Crystal  Space group  System  Theory  Volume per atom [Å³/atom]
CuIn$_{0.625}$B$_{0.375}$S$_{2}$  I-42d  random substitutional alloy  DFT (r2SCAN)  18.4
CdSSe (75% Se)  P6$_{3}$mc  random substitutional alloy  r2SCAN+rVV10  27.5
spinel-type Fe$_{2}$AlO$_{4}$  -  -  DFT (r2SCAN)  10.1
Bi$_{2}$RhSe$_{4}$Br  C2/m  -  r2SCAN+rVV10  25.7
CuAl$_{0.25}$Ga$_{0.75}$Te$_{2}$  I-42d  random substitutional alloy  r2SCAN+rVV10  26.9
Co2Fe0.5Mn0.5Al  Fm-3m  random alloy  DFT (r2SCAN)  11.3
AsSbTe$_{3}$  R-3m  random substitutional alloy  r2SCAN+rVV10  30.9
SrBaTi$_{6}$O$_{13}$  C2/m  random substitutional alloy  r2SCAN+U  12.6